Computed values

amorphous B59N41 at 3.486 g/cm³ / r²SCAN (remark: a learned potential made the glass) / low-frequency dielectric constant 10.507
Si0.44B0.4Al0.16O1.106N0.409 glass / r²SCAN (remark: a learned potential made the glass) / low-frequency dielectric constant 5.127